1. the gas-phase reaction CH3CH(CH3)NHCCH → CH3CHCH3 + CHCNH: a collision-limit estimate on ωB97M(2)//PBE0-D3(BJ) with Lindemann falloff (remark: not checked against measurements) log10 of an upper bound on the rate constant in s⁻¹ (300 °C, in 100 Pa of N2) -7.2
2. rutile TiO2, (110) film strained 25% of the way to the lattice of MoO2, space group Imma, the ideal rutile cell's axes a ≤ b, single domain at 0 K and fixed strain: DFT (PBEsol) (remark: the same calculation in r2SCAN+rVV10 missed its lab check; undoped rutile TiO2 comes out much too soft) mean static permittivity 224, static permittivity normal to the film 185, static permittivity along a 166, static permittivity along b 166, static permittivity along c 341
3. InGaZnO₄ (amorphous), In atom (bonded to 6 O; 3.33 Å from the defect) at interstitial H (charge -1; as a hydroxyl; nearest metals Zn at 2.4 Å, Ga at 2.4 Å, Zn at 2.7 Å, In at 3.1 Å and In at 3.3 Å): DFT (r2SCAN) (remark: not checked against measurements; a learned potential made the glass; metals trap two of the electrons, and in HSE06 such forms are almost never as stable as charge +1; includes a lasting rearrangement of the glass; without the cell's charged background, about 0.2 eV higher per unit of positive charge; with the core hole its sign may differ) initial-state In 1s binding-energy shift (relative to its element's mean in the defect-free film) -0.14 eV, initial-state In 1s binding-energy shift (relative to the same atom without the defect) -0.12 eV
4. perovskite-type CaTiO₃, (111) film clamped to the lattice of SrRuO3, space group Pc, pseudocubic axes a ≤ b ≤ c: PBEsol on r2SCAN+rVV10 geometries (remark: not checked against measurements) mean Born effective charge of Ca along a 2.45 e, mean Born effective charge of Ca along b 2.45 e, mean Born effective charge of Ca along c 2.44 e, mean Born effective charge of Ti along a 6.61 e, mean Born effective charge of Ti along b 6.61 e, mean Born effective charge of Ti along c 6.33 e
5. hcp Ru(11-20) under a thin melt-quenched SiO2 layer deposited with about 4 extra O atoms per nm², 41×10¹⁸ atoms/m² layer, arithmetic mean of 2 samples, lateral supercell area 80 Å²: DFT (r2SCAN) (remark: a learned potential made the layer) mean Ru-O bond length between added atoms and the substrate 2.12 Å
6. the reaction CH3CH(CH3)NCHCH* → CH3CH(CH3)N* + C2H2* on Ni/Si-terminated NiSi(111): r2SCAN+rVV10//rev-vdW-DF2 (remark: the same calculation in rev-vdW-DF2 missed its lab check; the surface itself rearranges) activation barrier from the adsorbed reactant 1.41 eV
7. non-crystalline SiC hydrogenated to 42 at.% H (cell formula Si₄₀C₄₄H₆₀), one HCl molecule: rev-vdW-DF2 on r2SCAN+rVV10 geometries (remark: not checked against measurements; the glass is a bond-switching model; for the intact gas, which may also react with the glass; in some cells a lower path may be missing, or the gas reacts beyond the saddle) barrier to permeation (highest point of the easiest path through the glass, relative to the free gas, median over 5 cells) 2.14 eV, barrier to diffusion (highest point of the easiest path through the glass, relative to the lowest site, median over 5 cells) 2.11 eV
8. the gas-phase dissociative electron attachment e⁻ + MeCH=NH → CH3CHN + H⁻, parent molecule: ethanimine: CCSD(T)//ωB97X-D3(BJ) (remark: not checked against measurements) thermochemical threshold energy at 0 K 3.07 eV